Computed values

Q: What does r2SCAN give for orthorhombic NdNiSi2 (No. 63)?
A: The L* is 75, the color coordinate a* is 1, the yellowness (b*) is 2 and the chroma in the CIE L*a*b* colour space is 3.

Q: What does r2SCAN give for Ba2MgPd3Sn4 (P-4m2)?
A: The minimum palladium–tin bond distance d_min is 2.73 angstrom, the minimum magnesium–tin bond distance d_min is 2.83 angstrom and the minimum barium–tin bond distance d_min is 3.60 angstrom.

Task: estimate the r2SCAN result for orthorhombic Hf4ZrN6 (No. 63).
Answer: elastic modulus c44 77.2 GPa, elastic modulus c55 101 GPa and elastic modulus c66 187 GPa

Task: estimate the r2SCAN result for monoclinic In2Ga5Sn2 (No. 12).
Answer: distance between nearest gallium atoms 2.63 angstrom, minimum gallium–tin bond distance d_min 2.90 angstrom and minimum indium–gallium bond distance d_min 2.98 angstrom

Task: estimate the r2SCAN result for D019 Zr3Al.
Answer: Al NQCC (absolute value) 0.396 MHz and maximum aluminum nuclear quadrupole resonance (NQR) frequency 0.119 MHz

Q: What does r2SCAN give for tetragonal Hf2TaFe5B2 (No. 127)?
A: The average Hf Bader charge is 1.62 e, the average Ta Bader charge is 0.89 e, the average Fe Bader charge is -0.51 e and the average B Bader charge is -0.78 e.

Q: What does r²SCAN+rVV10 give for monoclinic La5Se7 (No. 12)?
A: The L* is 54, the color coordinate a* is 0.00, the yellowness (b*) is -6 and the chroma in the CIE L*a*b* colour space is 6.

Q: What does r2SCAN give for MnNi2Ir (I-4m2)?
A: The incompressibility is 214 GPa.